Computed values

MgCd₂Zn₂Te₅ [Imm2, no. 44] was studied in PBE+D3 (remark: doubtful: it includes the strain energy of another functional's geometry), where its energy of formation equals -0.42 eV/atom.

Within PET-OMat-S (machine-learned potential), a Ta dopant on a Hf site (TaHf) in HfTiSi₄ [Amm2, no. 38] (1 in 9) is found to have a substitution energy of 0.70 eV.

Within SevenNet-l3i5 (machine-learned potential), a neutral Cd interstitial (Cdᵢ) in rocksalt CdO (32-atom cell, O-rich) is found to have a defect formation energy of 5.70 eV.

Neutral antisite Cd on the Cu sublattice (CdCu) in Cu₂CdTiS₄ [I4̄2m, no. 121] (32-atom cell, from the pure elements) was studied in PBEsol, where its defect formation energy equals 0.32 eV.